First-principles data

At the rMGGAC level, the Ge_{B} defect (site 2 of 2) in monoclinic InB₄Sb₅ in No. 8 (site fraction 1/12) shows a density of states within about 0.4 eV of the Fermi energy of 0.139 states/eV per atom.